r²SCAN with spin–orbit coupling run on Ag2Se2Sr (I4/mmm, tetragonal) finished: VB spin splitting = 0.00 meV, valence-band spin-splitting coefficient α = 0.00 eV Å, spin splitting of the conduction band = 0.00 meV, SOC-induced spin-splitting parameter α (conduction band) = 0.00 eV Å